C in Fd-3m, Hf on C's site, with the pure elements as reservoirs
functional: HSE
remark: not converged with the cell's size; a hybrid suits this metal reservoir poorly; not checked against measurements
energy of formation for net charge -1 with the electron chemical potential at the VBM: 18.29 eV

sinoite (Si₂ON₂), palladium at an interstitial site, under the most favourable growth conditions for the dopant, Δμ_Pd = -0.25 eV relative to the elemental phase
functional: r2SCAN with HSE06 band edges
remark: a lower state may be missing; not checked against measurements
energy of formation for net charge +1 with the electron chemical potential at the VBM: 0.66 eV
energy of formation for net charge 0 with the electron chemical potential at the VBM: 3.20 eV
energy of formation for net charge -1 with the electron chemical potential at the VBM: 8.70 eV
energy of formation for net charge -2 with the electron chemical potential at the VBM: 13.74 eV
energy of defect formation with the Fermi level at the gap centre: 3.20 eV

InP, hydrogen dopant on a phosphorus site, best-case growth conditions for incorporation, μ_H = -0.71 eV and μ_P = -0.71 eV with the elemental standard states as zero
functional: r2SCAN+rVV10 with HSE06 band edges
remark: not checked against measurements
energy of formation for net charge +2 with the electron chemical potential at the VBM: 1.57 eV
energy of formation for net charge 0 with the electron chemical potential at the VBM: 2.73 eV
energy of formation for net charge -1 with the electron chemical potential at the VBM: 4.24 eV
energy of formation for net charge -2 with the electron chemical potential at the VBM: 5.78 eV
energy of defect formation with the Fermi level at the gap centre: 2.73 eV

rhombohedral BaTiO3 in R3m, interstitial Ar, in the growth that favours it most, with chemical potentials relative to the elements of 0 eV for Ar
functional: r2SCAN with HSE06 band edges
remark: a lower state may be missing; an unsure finite-size correction; not checked against measurements
energy of formation for net charge +4 with the electron chemical potential at the VBM: 2.28 eV

zinc-blende InSb in F-43m, Sn on In's site, in the growth that favours it most, with chemical potentials relative to the elements of -0.01 eV for Sn and -0.41 eV for In
functional: r2SCAN+rVV10 with HSE06 band edges
remark: an unsure finite-size correction; not checked against measurements
energy of formation for net charge +1 with the electron chemical potential at the VBM: -0.22 eV
energy of defect formation with the Fermi level at the gap centre: -0.04 eV

AlSb, chlorine at an interstitial site, under the most favourable growth conditions for the dopant, Δμ_Cl = -2.31 eV relative to the elemental phase
functional: r2SCAN+rVV10 with HSE06 band edges
remark: a lower state may be missing; not converged with the cell's size; not checked against measurements
energy of formation for net charge +1 with the electron chemical potential at the VBM: 2.06 eV

2H-WSe₂ in P6₃/mmc, ruthenium dopant on a tungsten site, chemical potentials referenced to the elemental phases
functional: HSE
remark: a lower state may be missing; a hybrid suits this metal reservoir poorly; not checked against measurements
energy of formation for net charge -1 with the electron chemical potential at the VBM: 3.11 eV

ZrHfO₄ in Cmmm, boron dopant on a hafnium site, for atomic reservoirs at Δμ(B) = 0 eV and Δμ(Hf) = 0 eV, zero being the pure element
functional: r2SCAN with HSE06 band edges
remark: not checked against measurements
energy of formation for net charge +3 with the electron chemical potential at the VBM: 5.39 eV
energy of formation for net charge +2 with the electron chemical potential at the VBM: 6.24 eV
energy of formation for net charge -1 with the electron chemical potential at the VBM: 8.96 eV
energy of defect formation with the Fermi level at the gap centre: 6.31 eV

monoclinic As₂Se₃, silicon dopant on an arsenic site, Wyckoff 4e, CN = 3 (Se), ⟨d⟩ = 2.42 Å, best-case growth for incorporation, μ − μ(element) = -1.05 eV for Si and 0 eV for As
functional: r2SCAN+rVV10 with HSE06 band edges
remark: not checked against measurements
energy of formation for net charge +1 with the electron chemical potential at the VBM: 0.28 eV
energy of formation for net charge 0 with the electron chemical potential at the VBM: 1.41 eV
energy of formation for net charge -1 with the electron chemical potential at the VBM: 2.61 eV
energy of defect formation with the Fermi level at the gap centre: 1.27 eV

2H-MoS₂ in P6₃/mmc, arsenic dopant on a molybdenum site, best-case growth conditions for incorporation, μ_As = -0.43 eV and μ_Mo = -2.97 eV with the elemental standard states as zero
functional: r2SCAN+rVV10 with HSE06 band edges
remark: not checked against measurements
energy of formation for net charge 0 with the electron chemical potential at the VBM: 3.18 eV
energy of formation for net charge -1 with the electron chemical potential at the VBM: 3.56 eV
energy of formation for net charge -2 with the electron chemical potential at the VBM: 4.95 eV
energy of defect formation with the Fermi level at the gap centre: 2.82 eV

hexagonal BN, silicon dopant on a nitrogen site, best-case growth conditions for incorporation, μ_Si = 0 eV and μ_N = -2.75 eV with the elemental standard states as zero
functional: r2SCAN+rVV10 with HSE06 band edges + a polaron self-interaction correction
remark: not converged with the cell's size; not checked against measurements
energy of formation for net charge 0 with the electron chemical potential at the VBM: 6.45 eV
energy of defect formation with the Fermi level at the gap centre: 6.45 eV

ferroelectric NbLiO₃, titanium dopant on a niobium site, best-case growth conditions for incorporation, μ_Ti = -7.8 eV and μ_Nb = -7.61 eV with the elemental standard states as zero
functional: r2SCAN with HSE06 band edges
remark: not checked against measurements
energy of formation for net charge +2 with the electron chemical potential at the VBM: -0.88 eV
energy of formation for net charge 0 with the electron chemical potential at the VBM: 1.98 eV
energy of defect formation with the Fermi level at the gap centre: 0.55 eV

ZrO2 in P42/nmc, interstitial Co, in the growth that favours it most, with chemical potentials relative to the elements of 0 eV for Co
functional: r2SCAN with HSE06 band edges
remark: a lower state may be missing; not checked against measurements
energy of formation for net charge +5 with the electron chemical potential at the VBM: -9.38 eV
energy of formation for net charge +3 with the electron chemical potential at the VBM: -6.23 eV
energy of formation for net charge +2 with the electron chemical potential at the VBM: -3.65 eV
energy of formation for net charge +1 with the electron chemical potential at the VBM: -0.57 eV
energy of formation for net charge 0 with the electron chemical potential at the VBM: 4.33 eV
energy of formation for net charge -1 with the electron chemical potential at the VBM: 9.49 eV

zinc blende GeSi, tin dopant on a germanium site, best-case growth conditions for incorporation, μ_Sn = 0 eV and μ_Ge = 0 eV with the elemental standard states as zero
functional: r2SCAN with HSE06 band edges
remark: not checked against measurements
energy of formation for net charge 0 with the electron chemical potential at the VBM: 0.56 eV
energy of defect formation with the Fermi level at the gap centre: 0.56 eV

4H-SiC, erbium dopant on a carbon site, Wyckoff 2a, coordination shell 4 × Si, mean distance 1.89 Å, μ − μ(element) = 0 eV for Er and 0 eV for C
functional: r2SCAN with HSE06 band edges
remark: an unsure finite-size correction; not converged with the cell's size; the guest's 4f shell is frozen; not checked against measurements
energy of formation for net charge +5 with the electron chemical potential at the VBM: 4.04 eV

Si, substitutional chromium, best-case growth conditions for incorporation, μ_Cr = -0.79 eV and μ_Si = 0 eV with the elemental standard states as zero
functional: r2SCAN with HSE06 band edges
remark: not checked against measurements
energy of formation for net charge 0 with the electron chemical potential at the VBM: 3.17 eV
energy of formation for net charge -1 with the electron chemical potential at the VBM: 4.24 eV
energy of defect formation with the Fermi level at the gap centre: 3.17 eV

Al₇ScN₈ in Cm, tungsten at an interstitial site, ordered alloy, under the most favorable growth conditions for the defect, Δμ_W = 0 eV relative to the elemental phase
functional: r2SCAN with HSE06 band edges
remark: a lower state may be missing; not checked against measurements
energy of formation for net charge +2 with the electron chemical potential at the VBM: 3.00 eV
energy of formation for net charge +1 with the electron chemical potential at the VBM: 5.96 eV
energy of formation for net charge 0 with the electron chemical potential at the VBM: 10.18 eV
energy of defect formation with the Fermi level at the gap centre: 8.35 eV

ZnSe, tantalum dopant on a zinc site, best-case growth conditions for incorporation, μ_Ta = -0.16 eV and μ_Zn = -0.38 eV with the elemental standard states as zero
functional: r2SCAN with HSE06 band edges
remark: an unsure finite-size correction; not checked against measurements
energy of formation for net charge +3 with the electron chemical potential at the VBM: -0.56 eV

CuAu-ordered AlGaAs₂, chromium at an interstitial site, ordered alloy, under the most favorable growth conditions for the defect, Δμ_Cr = -0.07 eV relative to the elemental phase
functional: r2SCAN with HSE06 band edges
remark: a lower state may be missing; not checked against measurements
energy of formation for net charge +2 with the electron chemical potential at the VBM: 1.00 eV
energy of formation for net charge +1 with the electron chemical potential at the VBM: 0.97 eV
energy of formation for net charge 0 with the electron chemical potential at the VBM: 2.79 eV
energy of defect formation with the Fermi level at the gap centre: 1.90 eV

ferroelectric TaLiO₃, carbon at an interstitial site, under the most favourable growth conditions for the dopant, Δμ_C = 0 eV relative to the elemental phase
functional: r2SCAN with HSE06 band edges
remark: a lower state may be missing; not checked against measurements
energy of formation for net charge +4 with the electron chemical potential at the VBM: -9.49 eV
energy of formation for net charge +3 with the electron chemical potential at the VBM: -5.53 eV
energy of formation for net charge +2 with the electron chemical potential at the VBM: -2.38 eV
energy of formation for net charge +1 with the electron chemical potential at the VBM: 2.11 eV
energy of formation for net charge 0 with the electron chemical potential at the VBM: 5.27 eV
energy of formation for net charge -1 with the electron chemical potential at the VBM: 9.38 eV

wurtzite ZnO in P63mc, interstitial Au, in the growth that favours it most, with chemical potentials relative to the elements of 0 eV for Au
functional: r2SCAN with HSE06 band edges + a hydrogenic model with r2SCAN's band mass
remark: a lower state may be missing; not checked against measurements
energy of formation for net charge 0 with the electron chemical potential at the VBM: 4.50 eV

polar orthorhombic HfO₂ in Pca2₁, strontium dopant on a hafnium site, best-case growth conditions for incorporation, μ_Sr = -5.78 eV and μ_Hf = -9.15 eV with the elemental standard states as zero
functional: r2SCAN with HSE06 band edges
remark: not checked against measurements
energy of formation for net charge +2 with the electron chemical potential at the VBM: 3.58 eV
energy of formation for net charge 0 with the electron chemical potential at the VBM: 5.12 eV
energy of formation for net charge -2 with the electron chemical potential at the VBM: 6.67 eV
energy of defect formation with the Fermi level at the gap centre: 0.58 eV

alpha-Al₂O₃ in R-3c, antimony dopant on an aluminum site, chemical potentials referenced to the elemental phases
functional: HSE
remark: not checked against measurements
energy of formation for net charge -4 with the electron chemical potential at the VBM: 38.13 eV

Aurivillius-phase SrBi2Ta2O9 in Cmc21, Sn on Bi's site, in the growth that favours it most, with chemical potentials relative to the elements of -1.11 eV for Sn and 0 eV for Bi
functional: r2SCAN with HSE06 band edges
remark: not checked against measurements
energy of formation for net charge +1 with the electron chemical potential at the VBM: -0.92 eV
energy of formation for net charge 0 with the electron chemical potential at the VBM: 1.69 eV
energy of formation for net charge -1 with the electron chemical potential at the VBM: 3.91 eV
energy of defect formation with the Fermi level at the gap centre: 0.97 eV